First-principles data

We ran hybrid DFT (HSE06) on BaTeS3 (Pnma) and found that its volume is 29.2 Å³ per atom.